r²SCAN+rVV10, harmonic predicts that Ag2BeSiSe4 (space group No. 82) has a lowest phonon frequency at cell-doubling wave vectors from r2SCAN (negative values denote imaginary modes) of 27 cm-1, a highest Γ-point phonon frequency without LO-TO splitting (r2SCAN) of 478 cm-1, a softest optical mode frequency at the Γ point (r2SCAN, negative for an unstable mode) of 24 cm-1, a first moment of the normalized r2SCAN phonon density of states of 197 cm-1, a r2SCAN ZPE of 36.7 meV per atom and a r2SCAN first phonon gap ω_top/ω_bottom (no gap = 1) of 1.08. isotropic Eliashberg theory in r²SCAN gives Sr3Ga3Al (space group No. 12) an isotropic Eliashberg Tc of 0.5 K. r²SCAN predicts that the (011) Na2MgSiO4 surface (space group No. 7) (remark: may be polar) has a surface energy γ of 0.99 J/m². r²SCAN+U predicts that BaNiO2 (space group No. 63) has a B0 of 85 GPa. HSEsol predicts that SmAgO2 (space group No. 166) (remark: without LO-TO splitting) has a highest-frequency Γ mode without LO–TO splitting of 620 cm-1. Meep, on r²SCAN gives Mn2TiS4 (space group No. 8) a wire-grid extinction ratio (ER) at λ = 365 nm of 19.7 dB and a transmission of the wire grid at 365 nm of 69 %. r²SCAN predicts that KIrSe2 (space group No. 164) has an atomic volume of 23.2 Å3/atom. r²SCAN+U predicts that Y2FeCrO6 (space group No. 14) has a maximum magnetic moment on an individual atom of 3.94 μ_B, a saturation magnetic polarisation Js of 0.00 T and an energy gain of the FM state over the most stable alternative spin configuration of -94 meV per magnetic atom. r²SCAN gives delta-Pd2Al3 (space group No. 164) a G of 74 GPa and a Young's modulus (Y) of 189 GPa. r²SCAN gives HoAlGe (space group No. 63) a hyperbolic bandwidth of 0.00 eV, a chroma of 3, a L* value of 78, a colour coordinate a* of 3, a colour coordinate b* of 0.0 and a smallest principal plasma frequency ħω_p of 3.45 eV. r²SCAN predicts that the (111) surface of Pb2YSbO6 (space group C2/c) has an ionisation energy of 5.58 eV. an optimally tuned hybrid (PBE-based, with a spin-orbit correction) predicts that 4H-SnS2 (space group No. 186) has a computed smallest vertical gap minus fundamental gap at the optimally tuned hybrid level of 0.29 eV. r²SCAN gives ZrTa5C6 (space group No. 12) a density of 12.99 g cm⁻³, a decomposition energy (negative if stable) of 1 meV per atom, an energy of cohesion of 8.32 eV/atom and a density of states at the Fermi level of 0.30 per eV per atom. G0W0 from r²SCAN predicts that Ag2GeO3 (space group No. 19) has a G0W0 Fermi surface complexity factor for electrons of 1, a smallest principal electron effective mass (G₀W₀) of 0.31 m₀, a largest principal electron effective mass (G₀W₀) of 0.52 m₀, an assured electron complexity factor (G0W0) of 1 and an assured electron density-of-states effective mass (G0W0) of 0.39 m₀. r²SCAN predicts that GaNb4Se8 (space group No. 216) has a middle principal plasma frequency normalised by the highest of 1, an α_sol (flat surface) of 66 %, a visible light transmittance of a film 10 nm thick of 47 %, a localized surface plasmon resonance quality factor −ε1/ε2 at 633 nm of 0.00, a reflectance at 633 nm of 35 % and a polarization contrast in reflectance at 633 nm of 0 points. rev-vdW-DF2 predicts that LuNbN2 (space group No. 194) has a magnetic moment per atom of 0.00 μB per atom. r²SCAN predicts that Ba4Nb2O9 (space group P321) has a density of 5.64 g cm⁻³, a decomposition energy (negative if stable) of -29 meV per atom and an energy of cohesion of 6.27 eV/atom. PBEsol gives the (11-23) surface of Y2Ni3Ir (space group R-3m) (no spin) a surface energy γ of 1.86 J/m². Boltzmann equation in r²SCAN predicts that Ga3AlN4 (space group No. 6) has a coherence fraction κC/(κP + κC) at room temperature from r2SCAN BTE calculations of 0.00 %, a max/min LTC anisotropy at room temperature (DFT-r2SCAN + BTE) of 1.30, a worst-direction phonon thermal conductivity kph at room temperature (Boltzmann transport, r2SCAN) of 126.53 W/m-K, a r2SCAN Boltzmann-equation mean phonon linewidth relative to frequency at room temperature of 0.30 % and a κl,avg (300 K, phonon BTE, r2SCAN) of 141.30 W/m-K. a fit to the RPA's screening (on r²SCAN's bands) predicts that beta-Ga2O3 (space group C2/m) has a screening parameter μ of 1.46 Å⁻¹. r²SCAN+rVV10 predicts that Na2HgI4 (space group I-42m) has a lowest optical phonon frequency at Γ of 26 cm-1 and a highest Γ-point phonon frequency including LO–TO splitting of 185 cm-1. BSE on r²SCAN gives HgF (space group I4/mmm) a F K-edge linear dichroism of 1.36 Mb and a BSE core-exciton binding energy of the first F K-edge peak of -0.8 eV. vdW-DF-cx predicts that Y2N (space group R-3m) has an atomic volume of 20.4 Å3/atom. r²SCAN predicts that ScB6 (space group Pm-3m) has a density of 2.73 g cm⁻³, a decomposition energy (negative if stable) of 151 meV per atom, an energy of cohesion of 6.13 eV/atom and a density of states at the Fermi level of 0.18 per eV per atom.